WV<sub>3</sub>Se<sub>7</sub>Te in P3m1, lattice parameters set to WMo<sub>3</sub>Se<sub>7</sub>Te values / PBE+D3(BJ) / calculated E<sub>gap</sub> 0.00 eV
In<sub>4</sub>Ga<sub>2</sub>PNAs<sub>4</sub> in C222 / SevenNet-0 (machine-learned potential) / average volume per atom 24.7 Å3/atom